DFT results

Within HSE06, SSe2TeZr8 in P2/m, No. 10 (2/2 SL) is found to have a theoretical energy gap of 0.00 eV.